Calculated properties

formula  symmetry  system  method  theoretical band gap [eV]
CrGaS2Cl2  -  sheet  hybrid DFT (HSE06)  1.58
hexagonal strontium beryllium oxide SrBe3O4  #190  -  hybrid DFT (HSE06)  5.63